Computed values

Rb2HgBi [No. 63]
functional: r²SCAN
mean atomic volume: 42 Å^3/atom

Cs2AlVTe4 [No. 5]
functional: GGA-PBEsol
mean atomic volume: 39 Å^3/atom